Computed values

Crystal; Method; Remark; 0 K thermochemical limit for the reaction [eV]
gas-phase electron-impact dissociative ionization e + SiCl2 → SiCl⁺ + Cl + 2e; PBE0-D3(BJ)//ωB97X-D3(BJ); not checked against measurements; 11.85